Simulation summary

silver permanganate (P21/c, #14) by HSE06 + spin-orbit coupling -> undoped conductivity over relaxation time (600 K) 1.3e-05 ×10¹⁸ per Ω m s
Na2 O3 Pt1 (Fddd, #70) by r2SCAN + spin-orbit coupling -> undoped conductivity over relaxation time (a, 900 K) 4.8e-05 ×10¹⁸ per Ω m s, undoped conductivity over relaxation time (b, 900 K) 7.9e-05 ×10¹⁸ per Ω m s, undoped conductivity over relaxation time (c, 900 K) 5.9e-05 ×10¹⁸ per Ω m s
P2 S7 (P-1, #2) by r2SCAN + spin-orbit coupling -> undoped conductivity over relaxation time (900 K) 2.4e-05 ×10¹⁸ per Ω m s
Cd3 Hg1 S4 (Pmn21, #31) by r2SCAN + spin-orbit coupling -> undoped conductivity over relaxation time (a, 600 K) 6.1e-05 ×10¹⁸ per Ω m s, undoped conductivity over relaxation time (b, 600 K) 6e-05 ×10¹⁸ per Ω m s, undoped conductivity over relaxation time (c, 600 K) 6.3e-05 ×10¹⁸ per Ω m s
O2 S1 Sr2 Te1 Zn2 (P3m1, #156) by HSE06 + spin-orbit coupling -> undoped conductivity over relaxation time (a, 600 K) 1.8e-05 ×10¹⁸ per Ω m s, undoped conductivity over relaxation time (c, 600 K) 2.6e-06 ×10¹⁸ per Ω m s
FeTa2S6 (Cm) by HSE06 + spin-orbit coupling -> undoped conductivity over relaxation time (best conducting, 900 K) 0.00036 ×10¹⁸ per Ω m s, undoped conductivity over relaxation time (second, 900 K) 0.00033 ×10¹⁸ per Ω m s, undoped conductivity over relaxation time (third, 900 K) 4.5e-05 ×10¹⁸ per Ω m s
Rb2AgAsS4 (P-1) by r2SCAN + spin-orbit coupling -> undoped conductivity over relaxation time (900 K) 6.4e-05 ×10¹⁸ per Ω m s
Ba2 O1 Sb2 Zn2 (P63/mmc, #194) by r2SCAN + spin-orbit coupling (remark: The undoped crystal's own electrons and holes change the coefficient by 10 μV/K or more up to 10¹⁹ per cm³ at 900 K, and the second set's often at heavier doping and lower temperature too. Those values hang on the gap, and on giving electrons and holes the same relaxation time. r2SCAN usually makes a gap too narrow. HSE06 gives these bands a gap of 0.85 eV) -> undoped conductivity over relaxation time (a, 300 K) 9.2e-06 ×10¹⁸ per Ω m s